cleavage of adsorbed SiBr2Cl into adsorbed SiBrCl and one Br adatom on the Si-terminated (021) face of TiSi2 in the C49 structure (lattice constants ordered a < c < b) | optB88-vdW//rev-vdW-DF2 (remark: the same calculation in rev-vdW-DF2 missed its lab check) | intrinsic activation energy of the surface step, from the adsorbed reactant 0.47 eV
amorphous Ga-Zn-O with Ga:Zn = 1:1, 12 O atoms (those within 4 Å of the defect) at interstitial H (charge -1; as H on metal; nearest metals Zn at 1.7 Å, Zn at 1.9 Å, Ga at 2.4 Å, Ga at 3.2 Å and Zn at 3.3 Å) | DFT (r2SCAN) (remark: not checked against measurements; a learned potential made the glass; usually not the lowest form at this charge; without the cell's charged background, about 0.2 eV higher per unit of positive charge) | mean initial-state ΔEB(O 1s) relative to the same atoms with no defect -0.07 eV
gas-phase dissociative electron attachment e⁻ + ZnHEt → ZnEt⁻ + H | ωB97M-V//ωB97X-D3(BJ) (remark: not checked against measurements) | Eth (thermochemical, 0 K) 2.56 eV
Rh [Fm-3m], substitutional-interstitial Al-O pair (Al on the Rh site), supercell of 108 sites, d_pair = 1.76 Å, no host neighbors in common, CN(O–Rh) = 3 | RPBE on rescaled r2SCAN geometries (remark: not checked against measurements; the interaction reaches far, so further shells and periodic images may matter) | E_bind (> 0 attractive, < 0 repulsive) 0.799 eV
amorphous Ga2O3 (a-Ga2O3), Ga atom (bonded to 4 O at 1.80 to 1.90 Å), quenched sample no. 1, free of defects | DFT (r2SCAN) (remark: such values missed their lab check; a learned potential made the glass; the sign means little, as η is near 1) | ⁷¹Ga quadrupolar coupling constant C_Q 20.4 MHz | quadrupole asymmetry parameter η 0.96
oxygen vacancy occupied by one hydrogen atom in low-density amorphous InGaZnO4 (ρ = 4.75 g/cm³), charge 0, H coordinated by Ga at 1.61 Å and Zn at 1.74 Å, nearest-neighbour O of H at 2.77 Å | DFT (r2SCAN) (remark: a learned potential made the glass) | QTAIM charge of H -0.41 e
GeF3-H oxidation at the Ge-H bond (oxidant: AcOOH, solvent: water), reactants plus 3 explicit H2O, etchant conc. 1 M, multistep oxidative route | B3LYP-D4/C-PCM (remark: this method missed its lab check; ωB97M-V's barriers for Ge and SiGe are far above those from measured etch rates) | ΔG at 25 °C from the lower to the upper of the two points defining the ωB97M-V barrier 86.0 kJ mol⁻¹
CH3C(CH)O adsorbed on Mo(321) | rev-vdW-DF2 | total net Bader charge summed over the adsorbate atoms -1.16 e | adsorption-induced work function shift Δφ for a surface area of 1.11 nm² per adsorbate -0.22 eV | highest harmonic wavenumber of the adsorbate 3038 cm⁻¹
W(110) (clean) vs. a-SiO2 (4.1 OH nm⁻²), initial uptake of tetrakis(dimethylamido)zirconium after the inhibitor acetic acid (100 Pa; a full layer wherever it stays), precursor gas at 10 Pa | transition-state theory on r2SCAN+rVV10 (no better than guessing on published processes) (remark: this method missed its lab check on sticking probabilities; first steps on ideal surfaces, not a film's selectivity; one patch of a glass that a learned potential made; the limits are for a further step that takes 1 s or no time; the slab has a lower form; this approach missed its lab check on selectivity; uptake on SiO2 is rough; uptake on W(110) is rough) | lower bound on the orders of magnitude by which uptake is faster on W(110) than on SiO2 at 150 °C -32.3 | lower bound on the orders of magnitude by which uptake is faster on W(110) than on SiO2 at 250 °C -26.5 | upper end of the range of log10(rate on W(110) / rate on SiO2) for uptake at 150 °C -23.6 | upper end of the range of log10(rate on W(110) / rate on SiO2) for uptake at 250 °C -19.5
amorphous In-Ga-Zn oxide (In:Ga:Zn = 5:1:3), O atom (bonded to 3 In; 3.02 Å from the defect) at interstitial H (charge -1; as H on metal; nearest metals Zn at 1.7 Å, In at 1.7 Å, Zn at 2.5 Å, In at 3.1 Å and In at 3.3 Å) | DFT (r2SCAN) (remark: not checked against measurements; a learned potential made the glass; usually not the lowest form at this charge; without the cell's charged background, about 0.2 eV higher per unit of positive charge; with the core hole its sign may differ) | O 1s binding energy shift in the initial-state approximation, relative to the O mean in the pristine film -0.28 eV | change in the atom's initial-state O 1s binding energy on introducing the defect -0.02 eV
amorphous HfO2 layer between (001)-oriented TiN electrodes with an additional 5.2 oxygen atoms per square nanometre, Ti atom (bonded to 5 N at 1.93 to 2.12 Å; 2.4 Å from the defect's centre; 0.3 Å into the electrode from the electrode's outer plane) at an O vacancy (2.1 Å into the amorphous HfO2 from the electrode's outer plane) in a stack | r2SCAN ΔSCF (remark: atoms' shifts narrowly missed their lab check; one small model of the interface; the stack has a lower, rebuilt form) | Ti 2p chemical shift relative to the same atom in the absence of the defect -0.56 eV
the gas-phase protolysis TaCl5 + CH3OH → Ta(CH3O)Cl4 + HCl | transition-state theory with Eckart tunneling on ωB97M-V//ωB97X-D3(BJ) (remark: this method missed its lab check on rates; overstated, as the saddle lies below the reactants) | log10 k_HPL at 100 °C (k in cm³/molecule/s) -12.6 | log10 k_HPL at 200 °C (k in cm³/molecule/s) -12.9 | log10 k_HPL at 300 °C (k in cm³/molecule/s) -13.0 | log10 k_HPL at 400 °C (k in cm³/molecule/s) -13.0
uncovered (111) face of CoSi2 with a terminal silicon–cobalt–silicon trilayer, Cl atom (in CH3AlCl; bonded to Al, and to Si of the surface) of reacted AlMe2Cl (split into CH3AlCl (on Co and Si) and CH3 (on Si)), adsorbate coverage of 0.91 per nm² | RPBE ΔSCF on r2SCAN+rVV10 geometries (remark: its lab check passed, but had no case like this; other products may be lower) | Cl 2p3/2 XPS peak position on a Fermi-referenced binding-energy scale calibrated with one measured line 199.08 eV
hydroxylated m-ZrO2(001) with 7.5 bridging OH groups per nm², reaction O-H* + HfCl4 → O-HfCl3* + HCl (first ligand exchange), lateral cell area of 1.07 nm² | r2SCAN+rVV10 (remark: not checked against measurements) | E_ads before reaction (negative = bound) -2.75 eV | E_rxn (separated products vs. separated reactants) -1.59 eV | reaction energy from separated reactants to separated products, best site found -2.08 eV | reaction energy from separated reactants to adsorbed products, before desorption -2.14 eV | desorption energy of the volatile product 0.55 eV
NiP [Pbca], at the r2SCAN equilibrium geometry, lattice constants ordered a < c < b | LAK | average carrier speed at the Fermi level 3.48 ×10⁵ m/s
amorphous HfO2 layer between (001)-oriented TaN electrodes with an additional 4.8 oxygen atoms per square nanometre, Hf atom (bonded to 5 O at 2.02 to 2.56 Å and 1 N at 2.29 Å; 2.6 Å into the amorphous HfO2 from the electrode's outer plane) in a stack | PBEsol ΔSCF on r2SCAN geometries (remark: atoms' shifts narrowly missed their lab check; one small model of the interface; the stack has a lower, rebuilt form; a final state screened by an electron from the metal, up to 1 eV under the poorly screened one; the oxide's binding energies are probably too high) | Hf 4f core-level shift relative to the free HfF4 molecule (solid BE from EF, molecular BE from E_vac) -8.18 eV
gas-phase ion-pair formation e⁻ + MnCp2 → MnCp⁺ + Cp⁻ + e⁻ | B2GP-PLYP-D3(BJ)//ωB97X-D3(BJ) (remark: not checked against measurements; a ground state's spin is unsure) | Eth (thermochemical, 0 K) 7.69 eV
adsorbate-free anatase TiO2(101), ordered monolayer of the phosphonic acid C12H27O3P (R-PO(OH)2 → RPO3H* + H*, R = dodecyl, H* on a surface anion), 2.58 molecules per square nanometre, with 1 in the computational cell | BEEF-vdW on rev-vdW-DF2 geometries (remark: this kind of calculation missed its lab check; such changes were mostly too negative) | vacuum level shift ΔE_vac on coating, excluding band bending -1.30 eV
bare Ru(0001), reaction [C2H2N3]H* + Hf(NMe2)4 → [C2H2N3]Hf(NMe2)3* + HNMe2 (Hf(NMe2)4 = tetrakis(dimethylamido)hafnium) at a full inhibitor layer of 1,2,4-triazole (bound by triazole → C2H3N3*; 3.8 per nm²), less one molecule per cell,, 1.57 nm² cell | r2SCAN+rVV10 (remark: not checked against measurements) | final-state energy with products adsorbed, relative to reactants at infinite separation -1.90 eV
A-type La2O3, interstitial H paired with a substitutional Si impurity at the La site (H_i–Si_La), most favourable atomic arrangement for each defect charge | hybrid DFT (HSE06) (remark: not checked against measurements) | lowest principal value of the force dipole tensor at defect charge q = 0 (positive when it dilates the crystal) -7.6 eV | median of the three elastic dipole tensor eigenvalues for the defect with charge 0 (positive when the crystal tends to expand) -5.0 eV | elastic dipole tensor, max. principal value (q = 0, > 0 for expansion) 4.4 eV
adlayer of acac on Si-terminated PtSi(011) (axes b < a < c), 1.58 nm² cell, acac: acetylacetonate | rev-vdW-DF2 | electron work function at a surface coverage of 0.6 nm⁻² 4.17 eV | average net Bader charge on each adsorbate at 0.6 nm^-2 -1.08 e | electron work function at a surface coverage of 1.3 nm⁻² 3.73 eV | average net Bader charge on each adsorbate at 1.3 nm^-2 -1.17 e | electron work function at a surface coverage of 1.9 nm⁻² 3.41 eV | average net Bader charge on each adsorbate at 1.9 nm^-2 -1.24 e
tetragonal (P42/nmc) ZrO2 with Y on 6.25% of the cation sites, compensating vacancies on 1.56% of the O sites and uncompensated vacancies on 1.56% of the O sites, stress-free, one quasi-random Zr30Y2O62 cell | r2SCAN+rVV10 | volume per cation site 33.64 Å^3
unsupported (010) nanosheet comprising 5 cationic layers of orthorhombic Pca21-HfO2, polar axis [001], no adsorbates | r2SCAN+rVV10 (remark: not checked against measurements; it may have no barrier to the lower form; only metastable) | distance between cation planes 1 and 2, counting from the side with the higher vacuum potential 2.253 Å | distance between cation planes 2 and 3, counting from the side with the higher vacuum potential 2.690 Å | distance between cation planes 3 and 4, counting from the side with the higher vacuum potential 2.511 Å | distance between cation planes 4 and 5, counting from the side with the higher vacuum potential 2.633 Å
cleavage of the Ta–O bond by HF in water for the TaO(OH)2-OTaO(OH)2 cluster model of Ta2O5, 3 extra explicit H2O, [etchant] = 1 M, incoming ligand coordinates to the metal first | PBE0-D3(BJ)/SMD//B3LYP-D4 (remark: this method missed its lab check; the change with temperature is unreliable; the metal has fewer neighbors than in many solids, so may react far more easily than its film; the metal may hold too few waters; ωB97M-V's barriers on metals are below measured ones; forms with a further bridge, which can be much lower, were left out) | log10 of the reaction rate per bond in 1/s from the Eyring equation at 80 °C with 1 M etchant 0.5